{"compound": "argutite (GeO₂)", "system": "mercury-on-germanium substitution (Hg_Ge), q = 0, S = 1, near-D2h (mmm) point group", "method": "HSE06", "net spin on all the Ge atoms [electrons]": -0.01, "net spin on all the Hg atoms [electrons]": 0.53, "net spin on all the O atoms [electrons]": 1.48}